DFT results

* CdTa5S12 (No. 157), mid pair: rVV10 (remark: doubtful: the cells may differ in a second way, such as a distortion that only some of them made, so their differences needn't come from the stated change) pair interaction energy E_int (negative values indicate attraction) -0.991 eV
* Mg3Au2In4 (C2/m): PBEsol density ρ 7.728 g/cm3, mean nearest-neighbor separation 2.764 Å, unit-cell edge length a 12.92 Å, length of lattice vector b 4.303 Å, unit cell dimension c 8.838 Å, angle between the a and c axes of the conventional cell 125.9 °
* Zn2MgO3(10-10) surface (No. 164), 10.4 Å thin film: HSE12s (remark: doubtful: it includes the strain energy of another functional's geometry) surface energy per unit area 2.57 J/m²
* Pd2Au5AgHg (Cm): PBEsol volume per atom 16.7 Å^3/atom
* InPd2O4 (No. 88), V_{In}^0 center, 28-atom cell, μi = μi(pure element): PBEsol formation energy 6.85 eV
* PtMnS4 (No. 10): SCAN+rVV10 formation energy per atom -0.69 eV per atom
* Ga3PdRh2Sc3 (No. 157), Rh_{Ga}^0 center, periodic cell with 27 atoms: HSE06 density of states within about 0.4 eV of the Fermi energy 0.472 states/eV per atom
* InPd6Sb (No. 187): r2SCAN formation energy per atom -0.44 eV per atom
* Al5Ni2Pt2Rh(110) surface (No. 123), 6.2 Å thin film: HSEsol+SOC computed energy gap 0.00 eV
* Hf3ZrSe4H8 (R3m): TASK computed energy gap 1.07 eV
* MnCa3N3 (No. 63), O_{N} center (5-fold site), 1/12 substitution: HSE06 substitution energy -3.36 eV
* Ni5Cu7 (C2/m), Ag substituting for Ni (next to 10 Cu and 2 Ni), 1 in 15: PBEsol substitution energy 0.45 eV
* HfTa3SiGe (C2): SevenNet-0 (machine-learned potential) volume per atom 17.2 Å^3/atom
* GaCuZr (No. 216), V_{Zr}^0 center, periodic cell with 48 atoms: r2SCAN+SOC density of states within about 0.4 eV of the Fermi energy 0.459 states/eV per atom
* BeHgMgS3(11-20) surface (No. 156), 5.8 Å thin film: PBEsol electron affinity (EA) 3.73 eV
* half-Heusler TiCoAs (F-43m): SevenNet-l3i5+D3(BJ) (machine-learned potential) Voigt–Reuss–Hill shear modulus 51.27 GPa, E_VRH 136.7 GPa, elastic tensor component C11 195.9 GPa, elastic tensor component C12 107.2 GPa, elastic tensor component C44 56.47 GPa, ν_VRH 0.333
* Ge4Bi3InTe10 (No. 6): rVV10 density of states within about 0.4 eV of the Fermi energy 0.264 states/eV per atom
* Mo4TaS6Se4 (No. 8): rVV10 density of states within about 0.4 eV of the Fermi energy 0.275 states/eV per atom
* VRh3 (Pm-3m), Fe substituting for V, 25% Fe: MS-PBEl density of states within about 0.4 eV of the Fermi energy 0.710 states/eV per atom, spin polarization near EF 8.77 %, cell spin magnetic moment 4.008 μB, max. atomic spin moment ms 3.335 μB
* zirconium trisulfide (ZrS3) (No. 11), Mn_{S} center (site 1 of 3), 1/24 substitution: vdW-DF-C09 (remark: doubtful: it includes the strain energy of another functional's geometry) substitution energy 1.26 eV
* MoY6O12 (No. 148), P_{O} center (next to 4 Y), 1/36 substitution: r2SCAN+D3(BJ)-ATM (remark: doubtful: it includes the strain energy of another functional's geometry) substitution energy 7.92 eV
* ZnPd3Ca2 (No. 166), V_{Ca}^0 center, 24-atom cell, μi = μi(pure element): HSE06 (remark: doubtful: it includes the strain energy of another functional's geometry) formation energy 1.17 eV
* Mg4LaCu (P-62m): GAM density of states within about 0.4 eV of the Fermi energy 0.763 states/eV per atom
* cobalt pyrovanadate (Co2V2O7) (No. 12), (110)-oriented surface, 9.8 Å thin film: HSEsol computed energy gap 3.16 eV